Calculated properties

In2TiF6 (C2/m) / HSE06 / calculated direct band gap: 2.334 eV
In5Al3As8 (R3m, #160), keeping the In5Al3P8 lattice / HSE06 / calculated direct band gap: 1.528 eV
PbZn4Te2Se3 (Cm, #8), keeping the PbCd4Te2Se3 lattice / GW (G₀W₀@PBEsol) / calculated direct band gap: 1.989 eV
AgGaSe2 (P42/m, #84), keeping the AuGaSe2 lattice / r²SCAN+rVV10 / calculated direct band gap: 2.799 eV [experiment: unstrained AgGaSe2 (chalcopyrite, I-42d): band gap 1.8 eV (298 K, direct)]
CsBrF2 (Pnnm, #58), (010) biaxial strain, ε = +1% / HSE06 / calculated direct band gap: 5.275 eV
Re4S4Te3Se (R3m, #160), (0001) biaxial strain, ε = +0.5% / HSE06 / calculated direct band gap: 1.047 eV / E_strained − E_unstrained: 0.527 meV/atom / mean biaxial stress (tension positive): 0.953 GPa
Ag5H4F (R-3m, #166) / HSE06 / calculated direct band gap: 0.712 eV / harmonic mean of the directional hole effective masses: 0.261 m_0
Cu2InScSe3S (P1, #1), keeping the Cu2InAlSe3S lattice / HSE06 / calculated direct band gap: 2.170 eV
AlGe2Sb (I-42d), on the lattice of GaGe2Sb / optB88-vdW / calculated direct band gap: 0.261 eV
In2PbF4 (I4/mmm, #139) / HSE06 / calculated direct band gap: 2.860 eV
chalcopyrite CuInS2 (I-42d) / TASK / calculated direct band gap: 0.861 eV [experiment: band gap 1.5 eV (tetragonal, direct)]
TiSiO4 (Cmmm, #65), pressurized to 15 GPa / PBE0 / calculated direct band gap: 3.470 eV